[RS-DDH] Ca3SiO5 in #140: computed minimum direct band gap = 6.893 eV